Simulation summary

With r2SCAN, we obtain for a neutral Ni-on-Al antisite (site 3 of 3) in Y2NiAl8 (space group P4/mmm) (33-atom cell) an electronic density of states near the Fermi level (within about 0.4 eV) of 0.304 states/eV per atom.
Calculations on Ir2Co5 (space group R-3m) with vdW-DF-cx yield an electronic density of states near the Fermi level (within about 0.4 eV) of 1.335 states/eV per atom, a DOS spin polarization near E_F of -28.93 % and a maximum site-projected spin moment of 1.690 Bohr magnetons.
With PBEsol, we obtain for a neutral N vacancy (next to 5 Hf and 1 Ti) in Hf3TiN4 (space group Cmmm) (32-atom cell) an electronic density of states near the Fermi level (within about 0.4 eV) of 0.362 states/eV per atom.
Calculations on Sr2CuO3 (space group Immm) with r2SCAN+rVV10 yield an electronic density of states near the Fermi level (within about 0.4 eV) of 0.122 states/eV per atom.
With r2SCAN+SOC, we obtain for Ga_Cu^0 in TaCuGaAl (space group Pmmm) (32-atom cell) an electronic density of states near the Fermi level (within about 0.4 eV) of 0.247 states/eV per atom.
With LDA, we obtain for Al_In (site 1 of 3) in ordered In0.75Ga0.25P0.5Sb0.5 (space group Pm) (1 in 12) an electronic density of states near the Fermi level (within about 0.4 eV) of 0.126 states/eV per atom.
Calculations on P_As (site 3 of 3) in La2Cu3AuAs4 (space group C222) (1 in 12) with HSE06 yield an electronic density of states near the Fermi level (within about 0.4 eV) of 0.141 states/eV per atom.
Calculations on In_Ti^0 (6-fold site) in Ti3InN2 (space group P63/mmc) (48-atom cell) with vdW-DF2 yield an electronic density of states near the Fermi level (within about 0.4 eV) of 0.572 states/eV per atom.
With LDA, we obtain for Ge_Fe^0 in Mn2FeGe3 (space group Cmmm) (36-atom cell) an electronic density of states near the Fermi level (within about 0.4 eV) of 0.597 states/eV per atom, a DOS spin polarization near E_F of -18.16 %, a total magnetization of the cell of 30.82 Bohr magnetons and a maximum site-projected spin moment of 2.235 Bohr magnetons.
Calculations on V_Sc^0 in Sc6In2N (space group Fm-3m) (36-atom cell) with HSE06 yield an electronic density of states near the Fermi level (within about 0.4 eV) of 0.700 states/eV per atom.
Calculations on Vac_V^0 (next to 6 N) in Ti3V2CN4 (space group I4mm) (50-atom cell) with PBEsol yield an electronic density of states near the Fermi level (within about 0.4 eV) of 0.462 states/eV per atom.
Calculations on Co_Hf in Hf2S (space group P63/mmc) (1 in 16) with PBEsol yield an electronic density of states near the Fermi level (within about 0.4 eV) of 0.474 states/eV per atom, a DOS spin polarization near E_F of 4.93 %, a total magnetization of the cell of 1.466 Bohr magnetons and a maximum site-projected spin moment of 1.098 Bohr magnetons.
With HSE06, we obtain for N_C^0 (next to 6 Nb) in Nb6WC2N5 (space group P1) (28-atom cell) an electronic density of states near the Fermi level (within about 0.4 eV) of 0.198 states/eV per atom.
With PBEsol, we obtain for P substituting for O in rhombohedral BaBiO3 (space group R-3) (1 in 18) an electronic density of states near the Fermi level (within about 0.4 eV) of 0.185 states/eV per atom.
Calculations on P substituting for S (site 4 of 7) in Hf3ZrS7Te (space group P3m1) (1 in 28) with HISS yield an electronic density of states near the Fermi level (within about 0.4 eV) of 0.119 states/eV per atom.
With AM05, we obtain for a neutral Zr-on-Hf antisite in HfZrCr4 (space group F-43m) (24-atom cell) an electronic density of states near the Fermi level (within about 0.4 eV) of 0.815 states/eV per atom.